Calculated properties

When Si–P rupture in Si(OH)3–PH2 by OH⁻ in aqueous medium (cluster model, Si:P) (with 3 extra explicit water molecules and 1 M etchant, via an associative route) is calculated with LC-ωPBE-D3(BJ)/SMD//B3LYP-D4 (remark: this method missed its lab check; in ωB97M-V/SMD it lies below a neighboring minimum, so is no barrier from that side), the G(TS2) − G(separated reactants) for the Si–P bond-breaking step at 25 °C is 20.1 kJ mol⁻¹.

We ran PBE0-D3(BJ)/SMD//B3LYP-D4 on Si–N bond cleavage in SiF3-NHSiF3 (silicon nitride cluster model) via acid hydrolysis with aqueous H3O⁺ (with 3 extra explicit water molecules and 1 M etchant, via an associative route) (remark: this method missed its lab check; in ωB97M-V/SMD it lies below a neighboring minimum, so is no barrier from that side; probably too high, as the hydronium must stay beside the bond) and found that its ΔG of TS2 vs. separated reactants (H transfer, 25 °C) is 37.5 kJ mol⁻¹.

We ran ωB97M-V/C-PCM//B3LYP-D4 on the Si–F bond-breaking reaction of Si(OH)3-F with water in the aqueous phase (associative pathway in pure water, 6 extra explicit H2O) (remark: this method missed its lab check; in ωB97M-V/SMD it lies below a neighboring minimum, so is no barrier from that side) and found that its ΔG of TS2 vs. separated reactants (H transfer, 25 °C) is 41.3 kJ mol⁻¹.

We ran PBE0-D3(BJ)/SMD//B3LYP-D4 on Si–O bond cleavage in Si(OH)3-OSi(OH)2F (a cluster model of SiO2) by HF together with H3O⁺ in aqueous solution (3 more waters included explicitly, 1 mol dm⁻³ etchant with its components already associated, proceeds associatively) (remark: this method missed its lab check; in ωB97M-V/SMD it lies below a neighboring minimum, so is no barrier from that side) and found that its ΔG of TS2 vs. separated reactants (H transfer, 25 °C) is 46.3 kJ mol⁻¹ and its Gibbs free energy of TS3 (Si-O bond cleavage and H transfer) relative to the separated reactants at 25 °C is 47.2 kJ mol⁻¹.

When F⁻-induced Si–Si bond scission in the silicon model cluster SiH(SiH3)2–SiH3 in water (no further explicit waters, etchant at 1 mol/L, associative path) is calculated with LC-ωPBE-D3(BJ)/SMD//B3LYP-D4 (remark: this method missed its lab check; no saddle was found, so a constrained structure stands in for it; with so few waters the separated reactants lie too high, so the etchant seems too reactive), the G(TS2) − G(separated reactants) for the Si–Si bond-breaking step at 25 °C is 69.2 kJ mol⁻¹.

When the reaction of the OH⁻ anion with Si(OH)2F–OSiH3 (model compound for SiO2) that cleaves the Si–O linkage in water (with 6 extra explicit water molecules and 1 M etchant, via an associative route) is calculated with ωB97M-V/C-PCM//B3LYP-D4 (remark: this method missed its lab check; in ωB97M-V/SMD it lies below a neighboring minimum, so is no barrier from that side), the ΔG of TS2 vs. separated reactants (H transfer, 25 °C) is 24.8 kJ mol⁻¹ and the Gibbs free energy change at 25 °C from the separated reactants to the third transition state (2 H transfers) is 21.5 kJ mol⁻¹.

We ran PBE0-D3(BJ)/SMD//B3LYP-D4 on the aqueous cleavage of the Ge-Si bond of Ge(OH)2-Si on an edge of a ten-atom cage cut from silicon and capped with H, as on a (100) face, with Si elsewhere (a cluster model of SiGe) by F⁻ (3 further explicit waters, etchant at 1 mol/L, associative path) (remark: this method missed its lab check; no saddle was found, so a constrained structure stands in for it) and found that its G(TS2) − G(separated reactants) for the Ge–Si bond-breaking step at 25 °C is 102.1 kJ mol⁻¹.

When SiH3-SiH3 + F⁻ in water, Si-Si bond cleavage (cluster model of silicon) (with 4 extra explicit water molecules and 1 M etchant, via an associative route) is calculated with PBE0-D3(BJ)/SMD//B3LYP-D4 (remark: this method missed its lab check; no saddle was found, so a constrained structure stands in for it), the G(TS2) − G(separated reactants) for the Si–Si bond-breaking step at 25 °C is 88.3 kJ mol⁻¹ and the relative Gibbs energy of the third transition state (Si-O bond formation, 25 °C, separated reactants = 0) is 92.0 kJ mol⁻¹.

We ran ωB97M-V/C-PCM//B3LYP-D4 on the reaction of the HF2⁻ anion with Si(OH)2F–OSiH3 (model compound for SiO2) that cleaves the Si–O linkage in water (with 4 extra explicit water molecules and 1 M etchant, via an associative route) (remark: this method missed its lab check; in ωB97M-V/SMD it lies below a neighboring minimum, so is no barrier from that side) and found that its ΔG of TS2 vs. separated reactants (H transfer, 25 °C) is 27.5 kJ mol⁻¹.

We ran r2SCAN-D4/SMD//B3LYP-D4 on aqueous Si-O scission with H3PO4 as the etching species (SiF3-OSiH3 cluster for SiO2) (no further explicit waters, etchant at 1 mol/L, associative path) (remark: this method missed its lab check; in ωB97M-V/SMD it lies below a neighboring minimum, so is no barrier from that side) and found that its ΔG of TS2 vs. separated reactants (H transfer, 25 °C) is 37.1 kJ mol⁻¹.

When Si–H bond cleavage in the silicon cluster model SiH(SiH3)2-H by HF2⁻ in aqueous solution (cluster-continuum, 1 added explicit waters, etchant at 1 M, addition–elimination via an adduct) is calculated with LC-ωPBE-D3(BJ)/SMD//B3LYP-D4 (remark: this method missed its lab check; no saddle was found, so a constrained structure stands in for it; with so few waters the separated reactants lie too high, so the etchant seems too reactive), the ΔG(separated reactants → TS2) for Si–H bond cleavage with transfer of H at 25 °C is 86.8 kJ mol⁻¹.

We ran PBE0-D3(BJ)/SMD//B3LYP-D4 on the splitting of YF2(H2O)-OY(OH)2(H2O) (Y2O3 model cluster) at the Y–O bond by H2O2 (its O–O bond remaining unbroken) under aqueous conditions (microsolvated by 3 extra waters, 1 mol/L etchant, metal binds the entering ligand first) (remark: this method missed its lab check; in ωB97M-V/SMD it lies below a neighboring minimum, so is no barrier from that side; includes the metal's uptake of water; the metal may hold too few waters; forms with a further bridge, which can be much lower, were left out) and found that its ΔG of TS2 vs. separated reactants (H transfer, 25 °C) is -65.8 kJ mol⁻¹ and its free energy of the third activated complex (H transfer) relative to the sum of the individual reactant free energies at 25 °C is -75.0 kJ mol⁻¹.

When the aqueous WO2(OH)-OWO2OH + F⁻ reaction (W–O cleavage, WO3 cluster model) (microsolvated by 3 extra waters, 1 mol/L etchant, metal binds the entering ligand first) is calculated with LC-ωPBE-D3(BJ)/SMD//B3LYP-D4 (remark: this method missed its lab check; no saddle was found, so a constrained structure stands in for it; includes the metal's uptake of water; the metal may hold too few waters; forms with a further bridge, which can be much lower, were left out), the G(TS2) − G(separated reactants) for the W–O bond-breaking step at 25 °C is -38.7 kJ mol⁻¹.

We ran r2SCAN-D4/SMD//B3LYP-D4 on the aqueous cleavage of the Si-C bond of Si(OH)-CH2 at a corner of the cage Si4(CH2)6, whose other corners bear H (a cluster model of SiC) by acid hydrolysis with H3O⁺ (microsolvated by 3 additional H2O, c(etchant) = 1 mol/L, dissociative path) (remark: this method missed its lab check; no saddle was found, so a constrained structure stands in for it; probably too high, as the hydronium must stay beside the bond) and found that its G(TS2) − ΣG(isolated reactants) for the Si–O bond-forming step at 25 °C is 72.7 kJ mol⁻¹.

When OH⁻-induced rupture of the Si–Si bond in the model SiGe cluster Si(OH)3-Si(SiH3)2GeH3 in water (with 3 extra explicit water molecules and 1 M etchant, via an associative route) is calculated with PBE0-D3(BJ)/SMD//B3LYP-D4 (remark: this method missed its lab check; in ωB97M-V/SMD it lies below a neighboring minimum, so is no barrier from that side), the G(TS2) − G(separated reactants) for the Si–Si bond-breaking step at 25 °C is 9.3 kJ mol⁻¹.

When NH4⁺-assisted Si–Ge cleavage by aqueous HF2⁻ in the SiH3-GeH3 model of SiGe (3 more waters included explicitly, 1 mol dm⁻³ etchant with its components already associated, proceeds associatively) is calculated with r2SCAN-D4/SMD//B3LYP-D4 (remark: this method missed its lab check; no saddle was found, so a constrained structure stands in for it), the G(TS2) − G(separated reactants) for the Si–Ge bond-breaking step at 25 °C is 83.3 kJ mol⁻¹.

When the silicon nitride wet-etch step in which water, aided by NH3, cleaves the Si-N bond of the model cluster Si(NH2)2F-N(SiH3)2 in aqueous solution (with 3 extra explicit water molecules and 1 M etchant, via an associative route) is calculated with PBE0-D3(BJ)/SMD//B3LYP-D4 (remark: this method missed its lab check; in ωB97M-V/SMD it lies below a neighboring minimum, so is no barrier from that side), the ΔG of TS2 vs. separated reactants (H transfer, 25 °C) is 28.3 kJ mol⁻¹, the free energy of the third activated complex (H transfer) relative to the sum of the individual reactant free energies at 25 °C is 13.6 kJ mol⁻¹, the fourth transition-state free energy with respect to infinitely separated reactants (hydrogen transfer, 25 °C) is 23.7 kJ mol⁻¹ and the ΔG_TS6 relative to the separated reactants, H-transfer step, 25 °C is 26.1 kJ mol⁻¹.

We ran LC-ωPBE-D3(BJ)/SMD//B3LYP-D4 on the H3PO4-assisted attack of water on SiF3-OHf(OH)3 (a cluster representing hafnium silicate) that breaks the Si–O bond in aqueous solution (with 3 extra explicit water molecules and 1 M etchant, via an associative route) (remark: this method missed its lab check; in ωB97M-V/SMD it lies below a neighboring minimum, so is no barrier from that side; includes the metal's uptake of water; the metal may hold too few waters; forms with a further bridge, which can be much lower, were left out) and found that its ΔG of TS2 vs. separated reactants (H transfer, 25 °C) is -41.4 kJ mol⁻¹ and its fourth transition-state free energy with respect to infinitely separated reactants (hydrogen transfer, 25 °C) is -39.9 kJ mol⁻¹.

We ran r2SCAN-D4/SMD//B3LYP-D4 on cleavage of the Ti–N bond in Ti(OH)3-NHTi(OH)3 by HO2⁻ in aqueous solution, the O-O bond of the attacking HO2⁻ staying whole, Ti(OH)3-NHTi(OH)3 modelling oxidized Ti nitride surfaces (microsolvated by 3 extra waters, 1 mol/L etchant, metal binds the entering ligand first) (remark: this method missed its lab check; in ωB97M-V/SMD it lies below a neighboring minimum, so is no barrier from that side; includes the metal's uptake of water; the metal may hold too few waters; forms with a further bridge, which can be much lower, were left out) and found that its ΔG of TS2 vs. separated reactants (H transfer, 25 °C) is -76.5 kJ mol⁻¹.

We ran PBE0-D3(BJ)/SMD//B3LYP-D4 on the Si-Si bond rupture of SiH-Si under attack by OH⁻ (with N(CH3)4⁺) in aqueous solution, at a corner of a ten-atom cage of silicon with H caps, as on a (111) face (cluster model) (3 more waters included explicitly, 1 mol dm⁻³ etchant with its components already associated, proceeds associatively) (remark: this method missed its lab check; no saddle was found, so a constrained structure stands in for it) and found that its G(TS2) − G(separated reactants) for the Si–Si bond-breaking step at 25 °C is 38.8 kJ mol⁻¹.

When the hydrolytic cleavage in water of the silicon–fluorine bond on a halogen-etched silicon surface modeled as a Si(SiH3)3–F cluster (associative pathway in pure water, 2 extra explicit H2O) is calculated with ωB97M-V/C-PCM//B3LYP-D4 (remark: this method missed its lab check; in ωB97M-V/SMD it lies below a neighboring minimum, so is no barrier from that side), the ΔG of TS2 vs. separated reactants (H transfer, 25 °C) is 79.9 kJ mol⁻¹.

We ran ωB97M-V/SMD//B3LYP-D4 on the aqueous wet-etch step in which two HF together break the Ta-O bond of the Ta2O5 model TaO(OH)2-OTaO(OH)2 (microsolvated by 3 additional H2O, c(preassociated etchant) = 1 mol/L, entering ligand first adds to the metal center) (remark: this method missed its lab check; includes the metal's uptake of water; the metal may hold too few waters; forms with a further bridge, which can be much lower, were left out) and found that its Gibbs free energy of TS2 (Ta–F bond formation with H transfer) relative to the separated reactants at 25 °C is -104.5 kJ mol⁻¹ and its G_rel of intermediate 2 after coordination of a new non-water ligand to the metal and before bond cleavage (25 °C, reference: separated reactants) is -176.0 kJ mol⁻¹.

We ran PBE0-D3(BJ)/SMD//B3LYP-D4 on the aqueous cleavage of the Si-O bond of Si(OH)3-OC(O)CH3 (a cluster model of deposited SiO2) by HF with H3O⁺ (3 more waters included explicitly, 1 mol dm⁻³ etchant with its components already associated, proceeds associatively) (remark: this method missed its lab check; in ωB97M-V/SMD it lies below a neighboring minimum, so is no barrier from that side) and found that its G(TS2) − G(separated reactants) for the Si–O bond-breaking step at 25 °C is 9.9 kJ mol⁻¹.

We ran ωB97M-V/C-PCM//B3LYP-D4 on the aqueous cleavage of the Ge-Ge bond of GeH(OH)2-GeH3 (a cluster model of germanium) by acid hydrolysis with H3O⁺ (3 further explicit waters, etchant at 1 mol/L, direct path with no adduct) (remark: this method missed its lab check; in ωB97M-V/SMD it lies below a neighboring minimum, so is no barrier from that side; probably too high, as the hydronium must stay beside the bond) and found that its ΔG(TS2, 2 H transfers) vs. separated reactants at 25 °C is 193.2 kJ mol⁻¹.